First-principles data

HSE06 predicts that WVRu6 (P-6m2) has a cell volume per atom of 13.5 Å³/atom. PBEsol gives Sc6AlN7 (I4/mmm) a lowest optical phonon frequency at Γ (imaginary shown as negative) of 19.64 cm^-1. PET-OMat-S (machine-learned potential) predicts that BaCu2HfS4 (I222) (uniaxial strain ∥ [100]: +2.4%, transverse dimensions constant) has a total energy per atom referenced to zero strain of 3.234 meV per atom and a uniaxial tensile stress (negative in compression) of 1.699 GPa. rVV10 gives Ta2MoVS8 (Pmm2) a lowest optical phonon frequency at Γ (imaginary shown as negative) of 21.87 cm^-1. HSE06 predicts that In2Si2S3O3 (P1) (-1% uniaxial strain along [001]) has a cell volume per atom of 17.1 Å³/atom. PBEsol gives RbCuSe (I4/mmm) (remark: doubtful) a mean electronic dielectric constant ε_∞ of 3.691 and a static refractive index n(0) averaged over directions of 1.921. PBEsol predicts that PbHg2ZnTe3S (Pmm2) has a hole eff. mass (directional harmonic avg.) of 1.040 m₀, an ω_max(Γ) of the simulation cell of 216.5 cm^-1 and a ΔE_mix vs. Pmm2 PbHg2ZnTe4 and Pmm2 PbHg2ZnS4 of 10.26 meV per atom. PBEsol predicts that BaCa2F6 (Immm) has a Hill-averaged shear modulus G_H of 30.20 GPa, a VRH Young's modulus of 79.89 GPa, a VRH Poisson's ratio of 0.323, a longitudinal wave velocity of the polycrystalline aggregate of 5.358 km/s and an isotropic aggregate V_S of 2.741 km/s.